DFT results

Formula  Space group  Case  Method  Substitution energy E_sub [eV]
cubic SnNbK2O6  No. 225  Bi_Nb center, substitution level 1/4  r2SCAN meta-GGA  8.19
cubic TlNaFr2Cl6  No. 225  Hg_Na center, substitution level 1/4  r2SCAN meta-GGA  3.13